Simulation summary

## clean (010) face of orthorhombic NiSi (Pnma, shortest axis b), surface Si atom (bonded to 4 Ni and Si, and to C of the adsorbate; 0.1 Å above the adsorbate-free surface's top heavy atom) beside reacted CF3 (split into CF2 (on Si) and F (on Si)), surface concentration Γ = 0.89 nm⁻²
r²SCAN+rVV10 results
remark: the thin slab distorts; the surface is metastable, as it has a lower form; other products may be lower
shortest bond length Si-Ni: 2.30 Å
longest bond length Si-Ni: 2.42 Å
bond length Si-Si: 2.48 Å
bond length Si-C (to the adsorbate): 2.01 Å